CuAuSeS3 (P21/m, #11) was studied in r²SCAN, where its ΔHf equals -0.1 eV per atom.
NiPtZn2 (Fm-3m) was studied in r²SCAN, where its ΔHf equals -0.4 eV per atom.
Within r²SCAN, Y3Pt5 (Cmmm) is found to have a ΔHf of -1.1 eV per atom.
Mg2Ni2Sn (Immm, #71) was studied in r²SCAN, where its magnesium electric field gradient (Vzz) equals 0.89 ×10²¹ V/m², its EFG asymmetry parameter η at the Mg site equals 0.74, its modulus of the magnesium nuclear quadrupole coupling e²Qq/h equals 4.27 MHz, its highest nuclear quadrupole resonance frequency of magnesium equals 1.18 MHz, its nickel electric field gradient (Vzz) equals -1.37 ×10²¹ V/m² and its EFG asymmetry parameter η at the Ni site equals 0.52.